DFT results

Q: What does LDA on r2SCAN geometries give for the coherent twin boundary with (111) as the twin plane in cubic gallium(III) nitride in F4̄3m (rotational twin) (remark: not checked against measurements)?
A: The planar fault energy is -23.2 mJ/m².

Task: estimate the r2SCAN result for the I2 stacking fault on (0001) in hexagonal hafnium metal in P6₃/mmc (in-plane biaxial strain of −2% (negative = compressive)) (remark: not checked against measurements).
Answer: planar fault energy 330 mJ/m²